Within rev-vdW-DF2, the dissociation of adsorbed BH₂Cl into adsorbed BH₂ and Cl on Cu(111) is found to have a TS B···Cl distance (bond cleavage) of 2.40 angstrom, a magnitude of the TS imaginary frequency with the slab atoms held fixed of 164 cm^-1, a net atomic Bader charges summed over the adsorbate in the transition state of -0.56 e and a ZPE correction to the forward barrier of -0.03 eV.
the dissociation of adsorbed BHCl into adsorbed BH and Cl on Ir(111) was studied in rev-vdW-DF2, where its TS B···Cl distance (bond cleavage) equals 2.38 angstrom, its magnitude of the TS imaginary frequency with the slab atoms held fixed equals 214 cm^-1, its net atomic Bader charges summed over the adsorbate in the transition state equals 0.02 e and its ZPE correction to the forward barrier equals -0.02 eV.
Within rev-vdW-DF2, the surface reaction BCl₃_ads → BCl₂_ads + Cl_ads on Mo(321) with 23.4 × 10¹⁴ cm⁻² of preadsorbed B (cell cross-section 1.11 nm^2) (remark: the layer has a lower arrangement that the search missed; the saddle has no imaginary mode on a rigid slab; the surface itself rearranges; counts from the reactant's rearranged layer) is found to have a TS B···Cl distance (bond cleavage) of 2.11 angstrom, a net atomic Bader charges summed over the adsorbate in the transition state of -0.55 e and a ZPE correction to the forward barrier of -0.01 eV.